Q: What does PBEsol give for trigonal indium gallium nitride (In3Ga5N8) [P3m1]?
A: The stiffness matrix element C13 is 93.86 GPa, the stiffness matrix element C33 is 328.7 GPa, the stiffness matrix element C44 is 62.65 GPa, the Poisson's ratio νH in the Hill approximation is 0.294, the HV (empirical estimate) is 11.64 GPa and the longitudinal sound velocity vl (polycrystalline) is 6.381 km s⁻¹.

Task: estimate the HSEsol result for tetragonal intermetallic TiNb2Fe2Pd [I4mm].
Answer: cell volume per atom 13.9 Å³/atom

Q: What does optPBE-vdW give for hexagonal strontium aluminum phosphide (SrAl2P2) [P6_3/mmc]?
A: The E_form is -0.84 eV/atom.

Task: estimate the LDA+U result for trigonal Mg2Al2Se3Te2 [P-3m1].
Answer: softest optical mode frequency at q = 0 (negative if unstable) 31.19 cm^-1

Q: What does PET-MAD-S 1.6 (machine-learned potential) give for cubic francium lutetium silver bromide (Fr2LuAgBr6) [Fm-3m] (uniaxially strained by +1.5% along [110])?
A: The cell volume per atom is 35.4 Å³/atom.

Q: What does HSE03 give for LaAgSi [I41md]?
A: The cell volume per atom is 23.9 Å³/atom.

Task: estimate the r2SCAN result for rhombohedral intermetallic Sr2Pd3In [R-3m] (at the lattice parameters of Ca2Pd3In).
Answer: softest optical mode frequency at q = 0 (negative if unstable) 74.97 cm^-1

Q: What does PBEsol give for tetragonal intermetallic TaV3Rh4 [I4/mmm]?
A: The longitudinal sound velocity vl (polycrystalline) is 5.921 km s⁻¹, the polycrystalline transverse sound velocity is 3.021 km s⁻¹ and the Debye temperature from elastic wave velocities is 420.3 K.

Q: What does r2SCAN+D3(BJ) give for orthorhombic Ba2SbAsO7 [Imma]?
A: The average high-frequency dielectric constant is 4.194 and the directionally averaged long-wavelength refractive index is 2.048.

Task: estimate the LDA result for β-germanium telluride (remark: doubtful: the gap is so narrow that the bands may be crossed or inverted).
Answer: calculated bandgap 0.13 eV
In the lab, GeTe (amorphous) shows an optical gap of 0.7 eV (298 K, Tauc extrapolation, optical absorption).

Task: estimate the rev-vdW-DF2 result for tetragonal intermetallic YSc2Pd3 [P4/mmm].
Answer: E_form -0.90 eV/atom

Q: What does r2SCAN give for tetragonal intermetallic MgSc2Pd3 [P4/mmm] (at 2.5 GPa)?
A: The softest optical mode frequency at q = 0 (negative if unstable) is 85.47 cm^-1.